crystal	symmetry	case	method	remark	result	measured
InBAs2	R3m	-	PET-MAD-S 1.6 (machine-learned potential)	-	cell volume per atom 20.5 A^3/atom	-
LiGa	Fd-3m	neutral gallium-on-lithium antisite (Ga_Li), supercell size: 32 atoms, chemical potential limit: Li-rich	MS2	-	ΔE_f 1.72 eV	-
B6N3AsP2	P31m	-	rev-vdW-DF2	-	cell volume per atom 9.2 A^3/atom	-
AuInO2	R-3m	neutral oxygen vacancy (V_O), 28-site supercell	AM05	-	near-Fermi-level density of states (DOS, window half-width ≈ 0.4 eV) 0.023 states/eV per atom	-
Ge2SiP3	Cm	2D form, 2 ML	RPBE+D3	-	calculated band gap E_g 0.95 eV	-
rock-salt ZrC	Fm-3m	(001) surface, film 14.0 angstroms in thickness	WC	doubtful: it includes the strain energy of another functional's geometry	E_surf 1.83 J/m²	ZrC (Fm-3m): mean surface energy 0.9 J/m²
LaNbO4	I41/a	(001) surface, 8.8 Å film	GGA-PBE	-	electron affinity χ 2.99 eV	-
K2Zn6O7	P42/mnm	(110) surface, film 7.7 angstroms in thickness	WC	-	electron affinity χ 3.45 eV	-